[DFT (PBEsol)] LuGa₂Al₂ [I4/mmm]: density of states within about 0.2 eV of the Fermi level = 0.375 states/eV per atom, elastic constant C11 = 91.85 GPa, elastic constant C12 = 94.37 GPa, elastic constant C13 = 60.78 GPa, elastic constant C33 = 123.2 GPa, elastic constant C44 = 0.79 GPa
[rSCAN] B2 CoAl [Pm-3m] (remark: doubtful: the average over energy may be far from the value at the Fermi level itself, and can even change the other way): density of states within about 0.2 eV of the Fermi level = 0.407 states/eV per atom
[r2SCAN meta-GGA] Fe5Ge [P4/mmm]: density of states within about 0.2 eV of the Fermi level = 0.522 states/eV per atom, spin polarisation near the Fermi level = -35.27 %, shear modulus (Hill average) = 62.07 GPa, Young's modulus (Hill average) = 164.4 GPa, elastic constant C11 = 195.8 GPa, elastic constant C12 = 145.3 GPa
[r2SCAN meta-GGA] In₄BNSb₄ [R3m]: density of states within about 0.2 eV of the Fermi level = 0.162 states/eV per atom
[OFR2] Ta₂SnS₄Se₂ [P3m1], -1.2% biaxial strain parallel to (0001): density of states within about 0.2 eV of the Fermi level = 0.701 states/eV per atom
[DFT (PBEsol)] Pd₅Ag₄ [C2/m]: density of states within about 0.2 eV of the Fermi level = 0.723 states/eV per atom
[optB86b-vdW] La3Pt2CuIn3 [P-62m]: density of states within about 0.2 eV of the Fermi level = 0.610 states/eV per atom
[MGGAC] PuIr₃B₂ [P6/mmm], +0.8% biaxial strain parallel to (0001): density of states within about 0.2 eV of the Fermi level = 0.292 states/eV per atom, spin polarisation near the Fermi level = 63.40 %, largest spin moment on one atom = 5.285 μB
[r2SCAN meta-GGA] ZrW₂CrC₄ [R3m]: density of states within about 0.2 eV of the Fermi level = 0.355 states/eV per atom, spin polarisation near the Fermi level = -6.61 %, largest spin moment on one atom = 2.434 μB
[r2SCAN meta-GGA] CoNi₅Cu₄ [P4/mmm]: density of states within about 0.2 eV of the Fermi level = 0.875 states/eV per atom, largest spin moment on one atom = 2.092 μB
[r2SCAN meta-GGA] Ir₃Se₂Te₄ [C2/m], uniaxial strain ε = +1.5% along [100]: density of states within about 0.2 eV of the Fermi level = 0.176 states/eV per atom, energy relative to the unstrained cell = 2.796 meV/atom, uniaxial stress, positive in tension = 2.661 GPa
[TASK] CoNi₃Au₃In₃ [P3m1]: density of states within about 0.2 eV of the Fermi level = 0.643 states/eV per atom, spin polarisation near the Fermi level = -43.68 %, largest spin moment on one atom = 1.614 μB
[r2SCAN meta-GGA] half-Heusler ErNiSb: density of states within about 0.2 eV of the Fermi level = 2.091 states/eV per atom, mean Fermi velocity = 0.193 10⁵ m/s, spin polarisation near the Fermi level = -98.86 %, largest spin moment on one atom = 2.880 μB
[HSE06 hybrid DFT] CuFeBi [P4/nmm], uniaxial strain ε = -0.8% along [001]: density of states within about 0.2 eV of the Fermi level = 0.251 states/eV per atom, spin polarisation near the Fermi level = 3.02 %, largest spin moment on one atom = 3.083 μB
[r2SCAN meta-GGA] Ag₈Ni [I4/mmm], (001) plane strained biaxially by +3%, remaining dimensions unchanged (remark: doubtful): density of states within about 0.2 eV of the Fermi level = 0.328 states/eV per atom
[MS-B86bl] Ti₃MoAl₂ [P-3m1], uniaxial strain ε = -0.75% along [0001] (remark: doubtful: the average over energy may be far from the value at the Fermi level itself, and can even change the other way): density of states within about 0.2 eV of the Fermi level = 0.402 states/eV per atom
[revTPSS] Y₃Ir₂AgIn₃ [P-62m], external pressure of 8 GPa: density of states within about 0.2 eV of the Fermi level = 0.602 states/eV per atom
[SCAN+rVV10] Li₃ReH₆ [Fm-3m]: density of states within about 0.2 eV of the Fermi level = 0.306 states/eV per atom, spin polarisation near the Fermi level = -100 %, largest spin moment on one atom = 1.867 μB
[BEEF-vdW] Mn₄Pt₂ZnCu [C222]: density of states within about 0.2 eV of the Fermi level = 0.482 states/eV per atom, largest spin moment on one atom = 3.540 μB
[HSE12s] Ti4O5 [I4/m], +3% uniaxial strain along [001], other dimensions held: density of states within about 0.2 eV of the Fermi level = 0.171 states/eV per atom, energy relative to the unstrained cell = 13.21 meV/atom, uniaxial stress, positive in tension = 13.87 GPa
[r2SCAN meta-GGA] RhN2 [Pnnm]: density of states within about 0.2 eV of the Fermi level = 0.529 states/eV per atom
[MS-PBEl] Mn₂FePtPd₂ [P4mm] (remark: not the ground state): density of states within about 0.2 eV of the Fermi level = 0.533 states/eV per atom, spin polarisation near the Fermi level = -52.65 %, largest spin moment on one atom = 4.088 μB
[rev-vdW-DF2+SOC] NdOBiS₂ [P4/nmm]: density of states within about 0.2 eV of the Fermi level = 0.887 states/eV per atom, largest spin moment on one atom = 2.763 μB, largest orbital moment on one atom, in size = 2.189 μB
[r2SCAN meta-GGA] Rb₂VBr₅ [I4mm], uniaxial strain ε = -0.8% along [001] (remark: doubtful: the average over energy may be far from the value at the Fermi level itself, and can even change the other way): density of states within about 0.2 eV of the Fermi level = 0.697 states/eV per atom
[HSE12s] Ru₇Pb₃ [C2/m]: density of states within about 0.2 eV of the Fermi level = 0.388 states/eV per atom
[HSE06 hybrid DFT] ScNi₂Ga [Cmcm]: density of states within about 0.2 eV of the Fermi level = 0.460 states/eV per atom
[DFT (PBEsol)] CaScSb₂ [I4/mmm]: density of states within about 0.2 eV of the Fermi level = 0.805 states/eV per atom, shear modulus (Hill average) = 22.59 GPa, Young's modulus (Hill average) = 56.97 GPa, elastic constant C11 = 66.21 GPa, elastic constant C12 = 32.87 GPa, elastic constant C13 = 24.33 GPa
[r2SCAN meta-GGA] CuAg7 [Fm-3m], -1% biaxial strain in the (100) plane: density of states within about 0.2 eV of the Fermi level = 0.261 states/eV per atom, energy relative to the unstrained cell = 2.006 meV/atom, mean in-plane stress, positive in tension = -1.895 GPa
[r2SCAN meta-GGA] Mg₄RhPd₂Ag [R-3m]: density of states within about 0.2 eV of the Fermi level = 0.417 states/eV per atom
[DFT (PBEsol)] ScZr₂As [Cmcm]: density of states within about 0.2 eV of the Fermi level = 0.961 states/eV per atom, shear modulus (Hill average) = 49.66 GPa, Young's modulus (Hill average) = 128.6 GPa, Poisson's ratio (Hill average) = 0.294, longitudinal speed of sound in a polycrystal = 5.248 km/s, transverse speed of sound in a polycrystal = 2.834 km/s
[DFT (PBEsol)] RhNi₃Al₄ [P4/mmm]: density of states within about 0.2 eV of the Fermi level = 0.506 states/eV per atom, shear modulus (Hill average) = 71.12 GPa, Young's modulus (Hill average) = 188.7 GPa, elastic constant C11 = 220.4 GPa, elastic constant C12 = 162.5 GPa, elastic constant C13 = 160.2 GPa
[vdW-DF3-opt1] ScRh₄In₃ [R-3m]: density of states within about 0.2 eV of the Fermi level = 0.537 states/eV per atom